- indium gallium oxide (amorphous, 1 In per 5 Ga), O atom (bonded to 3 Ga; 2.48 Å from the defect) at an O vacancy holding two H (charge 0; as two H on metals; the missing O was bonded to 1 In and 2 Ga; nearest metals Ga at 1.6 Å, Ga at 2.1 Å, In at 2.4 Å, Ga at 3.2 Å and Ga at 3.6 Å): r2SCAN (remark: such values missed their lab check; a learned potential made the glass) ¹⁷O quadrupolar coupling constant C_Q 5.53 MHz, asymmetry parameter of the nuclear quadrupole interaction 0.34
- amorphous In-Ga-Zn oxide (In:Ga:Zn = 1:2:1), O atom (bonded to 2 In, 1 Ga and 1 Zn; to 2 In and 1 Ga without the defect; 3.53 Å from the defect) at interstitial H (charge -1; as a hydroxyl; nearest metals In at 2.7 Å, In at 2.9 Å, Ga at 3.1 Å, Ga at 3.2 Å and In at 3.2 Å): r2SCAN (remark: such values missed their lab check; a learned potential made the glass; metals trap two of the electrons, and in HSE06 such forms are almost never as stable as charge +1; includes a lasting rearrangement of the glass) ¹⁷O quadrupolar coupling constant C_Q -3.75 MHz, asymmetry parameter of the nuclear quadrupole interaction 0.15
- gallium zinc oxide (amorphous, 2 Ga per 1 Zn), O atom (bonded to 2 Ga and 1 Zn; 2.86 Å from the defect) at an O vacancy holding two H (charge +2; as one H on metal and a hydroxyl; the missing O was bonded to 2 Ga and 1 Zn; nearest metals Ga at 1.8 Å, Ga at 1.9 Å, Zn at 3.2 Å, Ga at 3.4 Å and Ga at 3.5 Å): HSE06 on r²SCAN geometries (remark: such values missed their lab check; a learned potential made the glass) ¹⁷O quadrupolar coupling constant C_Q 5.35 MHz
- gallium zinc oxide (amorphous, 1 Ga per 5 Zn), O atom (bonded to 2 Ga and 2 Zn; 3.74 Å from the defect) at an O vacancy (charge 0; the missing O was bonded to 1 Ga and 3 Zn; nearest metals Ga at 1.5 Å, Zn at 1.6 Å, Zn at 2.7 Å, Zn at 2.8 Å and Zn at 3.1 Å): r2SCAN (remark: such values missed their lab check; a learned potential made the glass) ¹⁷O quadrupolar coupling constant C_Q 4.17 MHz, asymmetry parameter of the nuclear quadrupole interaction 0.39
- amorphous In-Ga-Zn-O (In:Ga:Zn = 2:1:3), O atom (bonded to 4 Zn at 1.99 to 2.03 Å), quenched sample no. 6, free of defects: LAK on r²SCAN geometries (remark: such values missed their lab check; a learned potential made the glass) ¹⁷O quadrupolar coupling constant C_Q -2.83 MHz
- amorphous Ga₂O₃, O atom (bonded to 3 Ga; 2.69 Å from the defect) at an O vacancy holding one H (charge +1; as H on metal; the missing O was bonded to 3 Ga; nearest metals Ga at 1.7 Å, Ga at 1.9 Å, Ga at 2.3 Å, Ga at 3.0 Å and Ga at 3.7 Å): HSE06 on r²SCAN geometries (remark: such values missed their lab check; a learned potential made the glass) ¹⁷O quadrupolar coupling constant C_Q 6.03 MHz
- amorphous In-Ga-Zn-O (In:Ga:Zn = 1:4:1), O atom (neighbours Ga at 1.91 Å (which has 4 O), Ga at 1.92 Å (5 O), Ga at 2.02 Å (5 O), Zn at 2.04 Å (3 O); 2.34 Å from the defect) at an O vacancy holding two H (charge 0; as two H on metals; the missing O was bonded to 1 In, 1 Ga and 2 Zn; nearest metals Zn at 1.9 Å, Zn at 2.0 Å, In at 2.2 Å, Ga at 2.3 Å and Ga at 3.6 Å): LAK on r²SCAN geometries (remark: such values missed their lab check; a learned potential made the glass; includes a lasting rearrangement of the glass) ¹⁷O quadrupolar coupling constant C_Q 1.09 MHz, asymmetry parameter of the nuclear quadrupole interaction 0.38
- indium gallium oxide (amorphous, 1 In per 1 Ga), O atom (bonded to 1 In and 2 Ga at 1.81 to 2.14 Å), quenched sample no. 5, free of defects: LAK on r²SCAN geometries (remark: such values missed their lab check; a learned potential made the glass) ¹⁷O quadrupolar coupling constant C_Q 4.60 MHz
- amorphous In-Ga-Zn-O (In:Ga:Zn = 1:3:6), O atom (bonded to 1 In, 1 Ga and 1 Zn; 3.22 Å from the defect) at an O vacancy (charge 0; the missing O was bonded to 1 Ga and 2 Zn; nearest metals Zn at 1.3 Å, Ga at 1.6 Å, Ga at 2.8 Å, Zn at 2.9 Å and Zn at 3.4 Å): LAK on r²SCAN geometries (remark: such values missed their lab check; a learned potential made the glass) ¹⁷O quadrupolar coupling constant C_Q 4.23 MHz
- amorphous In-Ga-Zn oxide (In:Ga:Zn = 1:3:2), O atom (bonded to 2 Ga and 1 Zn at 1.84 to 2.10 Å), defect-free, quenched sample 8: LAK on r²SCAN geometries (remark: such values missed their lab check; a learned potential made the glass) ¹⁷O quadrupolar coupling constant C_Q 3.29 MHz
- amorphous In-Ga-Zn-O (In:Ga:Zn = 1:1:2), O atom (bonded to 2 In and 1 Zn; 3.62 Å from the defect) at an O vacancy (charge 0; the missing O was bonded to 1 In and 2 Zn; nearest metals Zn at 1.6 Å, Zn at 1.6 Å, In at 2.1 Å, Zn at 2.8 Å and In at 3.0 Å): LAK on r²SCAN geometries (remark: such values missed their lab check; a learned potential made the glass) ¹⁷O quadrupolar coupling constant C_Q 3.26 MHz
- amorphous In-Ga oxide (In:Ga = 3:1), O atom (bonded to 2 In and 1 Ga; to 3 In and 1 Ga without the defect; 3.94 Å from the defect) at interstitial H (charge -1; as H on metal; nearest metals In at 1.7 Å, In at 2.1 Å, In at 2.9 Å, Ga at 3.0 Å and In at 3.6 Å): r2SCAN (remark: such values missed their lab check; a learned potential made the glass; usually not the lowest form at this charge; includes a lasting rearrangement of the glass) ¹⁷O quadrupolar coupling constant C_Q 5.70 MHz, asymmetry parameter of the nuclear quadrupole interaction 0.23
- amorphous In-Ga-Zn-O (In:Ga:Zn = 5:1:3), O atom (bonded to 2 In and 1 Ga at 1.81 to 2.24 Å), quenched sample no. 5, free of defects: LAK on r²SCAN geometries (remark: such values missed their lab check; a learned potential made the glass; the sign means little, as η is near 1) ¹⁷O quadrupolar coupling constant C_Q -2.59 MHz
- indium zinc oxide (amorphous, 1 In per 3 Zn), O atom (bonded to 4 Zn at 1.92 to 2.07 Å), quenched sample no. 7, free of defects: LAK on r²SCAN geometries (remark: such values missed their lab check; a learned potential made the glass; the sign means little, as η is near 1) ¹⁷O quadrupolar coupling constant C_Q -1.98 MHz
- amorphous In-Ga oxide (In:Ga = 1:2), O atom (bonded to 1 In and 2 Ga; 2.85 Å from the defect) at interstitial H (charge +1; as a hydroxyl; nearest metals Ga at 2.5 Å, Ga at 2.6 Å, Ga at 2.8 Å, Ga at 2.9 Å and In at 3.1 Å): r2SCAN (remark: such values missed their lab check; a learned potential made the glass; includes a lasting rearrangement of the glass) ¹⁷O quadrupolar coupling constant C_Q 3.41 MHz, asymmetry parameter of the nuclear quadrupole interaction 0.50
- gallium zinc oxide (amorphous, 1 Ga per 1 Zn), O atom (bonded to 2 Ga and 1 Zn; 2.84 Å from the defect) at interstitial H (charge -1; as a hydroxyl; nearest metals Ga at 2.4 Å, Zn at 2.5 Å, Zn at 2.5 Å, Ga at 2.8 Å and Ga at 3.0 Å): r2SCAN (remark: such values missed their lab check; a learned potential made the glass; metals trap two of the electrons) ¹⁷O quadrupolar coupling constant C_Q 5.07 MHz, asymmetry parameter of the nuclear quadrupole interaction 0.32
- gallium zinc oxide (amorphous, 5 Ga per 1 Zn), O atom (bonded to 3 Ga; 2.65 Å from the defect) at an O vacancy (charge 0; the missing O was bonded to 3 Ga; nearest metals Ga at 1.3 Å, Ga at 1.4 Å, Ga at 3.0 Å, Ga at 3.2 Å and Ga at 3.5 Å): LAK on r²SCAN geometries (remark: such values missed their lab check; a learned potential made the glass; includes a lasting rearrangement of the glass) ¹⁷O quadrupolar coupling constant C_Q 4.58 MHz
- amorphous In-Ga-Zn-O (In:Ga:Zn = 4:1:1), O atom (bonded to 4 In; 2.99 Å from the defect) at an O vacancy with one H 3.5 Å away (charge -1; as H on metal; the missing O was bonded to 2 In and 1 Ga; the metals nearest to the vacant site are In at 1.7 Å, In at 1.8 Å, In at 2.1 Å, In at 3.0 Å and In at 3.6 Å): HSE06 on r²SCAN geometries (remark: such values missed their lab check; a learned potential made the glass; it may ionize in a larger cell; metals trap two of the electrons, and in HSE06 such forms are almost never as stable as charge +1) ¹⁷O quadrupolar coupling constant C_Q 2.19 MHz
- indium zinc oxide (amorphous, 5 In per 1 Zn), O atom (bonded to 2 In and 1 Zn; 3.63 Å from the defect) at an O vacancy holding one H (charge +1; as H on metal; the missing O was bonded to 4 In; nearest metals In at 2.0 Å, In at 2.4 Å, In at 2.5 Å, In at 2.7 Å and Zn at 3.1 Å): LAK on r²SCAN geometries (remark: such values missed their lab check; a learned potential made the glass) ¹⁷O quadrupolar coupling constant C_Q 4.79 MHz
- amorphous In-Zn oxide (In:Zn = 1:5), O atom (bonded to 1 In and 3 Zn; 3.04 Å from the defect) at an O vacancy with one H 2.7 Å away (charge -1; as H on metal; the missing O was bonded to 4 Zn; the metals nearest to the vacant site are Zn at 1.6 Å, Zn at 1.7 Å, Zn at 1.7 Å, Zn at 2.8 Å and Zn at 3.1 Å): LAK on r²SCAN geometries (remark: such values missed their lab check; a learned potential made the glass; metals trap two of the electrons, and in HSE06 such forms are almost never as stable as charge +1) ¹⁷O quadrupolar coupling constant C_Q 2.50 MHz
- gallium zinc oxide (amorphous, 1 Ga per 2 Zn), O atom (neighbours Ga at 1.89 Å (which has 3 O), Ga at 1.89 Å (5 O), Zn at 1.96 Å (4 O); 3.18 Å from the defect) at an O vacancy (charge 0; the missing O was bonded to 2 Ga and 1 Zn; nearest metals Zn at 1.5 Å, Ga at 1.9 Å, Ga at 2.4 Å, Ga at 2.9 Å and Zn at 3.2 Å): r2SCAN (remark: such values missed their lab check; a learned potential made the glass; includes a lasting rearrangement of the glass) ¹⁷O quadrupolar coupling constant C_Q 3.65 MHz, asymmetry parameter of the nuclear quadrupole interaction 0.61
- amorphous In-Ga oxide (In:Ga = 2:1), O atom (bonded to 4 In; 3.04 Å from the defect) at an O vacancy (charge 0; the missing O was bonded to 2 In and 1 Ga; nearest metals Ga at 1.6 Å, In at 1.9 Å, In at 2.6 Å, Ga at 3.1 Å and In at 3.6 Å): HSE06 on r²SCAN geometries (remark: such values missed their lab check; a learned potential made the glass) ¹⁷O quadrupolar coupling constant C_Q 2.23 MHz
- amorphous In-Zn oxide (In:Zn = 2:1), O atom (bonded to 3 In; 3.99 Å from the defect) at an O vacancy holding one H (charge -1; as H on metal; the missing O was bonded to 3 In; nearest metals In at 1.8 Å, In at 2.1 Å, In at 2.7 Å, In at 3.5 Å and In at 3.6 Å): r2SCAN (remark: such values missed their lab check; a learned potential made the glass; it may ionize in a larger cell; metals trap two of the electrons, and in HSE06 such forms are almost never as stable as charge +1) ¹⁷O quadrupolar coupling constant C_Q 3.60 MHz, asymmetry parameter of the nuclear quadrupole interaction 0.45
- amorphous In-Ga-Zn-O (In:Ga:Zn = 5:1:6), O atom (bonded to 1 In, 1 Ga and 1 Zn; 1.81 Å from the defect) at interstitial H (charge -1; as a hydroxyl; nearest metals Zn at 2.6 Å, In at 2.7 Å, Ga at 2.8 Å, Zn at 2.8 Å and In at 2.8 Å): LAK on r²SCAN geometries (remark: such values missed their lab check; a learned potential made the glass; it may ionize in a larger cell; metals trap two of the electrons, and in HSE06 such forms are almost never as stable as charge +1) ¹⁷O quadrupolar coupling constant C_Q 3.62 MHz